Computed values

1. In vacancy with 2 added H atoms near the amorphous HfO<sub>2</sub>/amorphous In<sub>2</sub>O<sub>3</sub> interface, 0.8 Å deep in a-In<sub>2</sub>O<sub>3</sub>, measured from interface 1: HISS (remark: one site in one model; shallow levels aren't counted; includes a wider rearrangement of the stack) energetically favored charge state with the Fermi level at the top of the valence band of amorphous In<sub>2</sub>O<sub>3</sub> 4 e, q at E<sub>F</sub> = E<sub>CBM</sub> of amorphous In<sub>2</sub>O<sub>3</sub> -1 e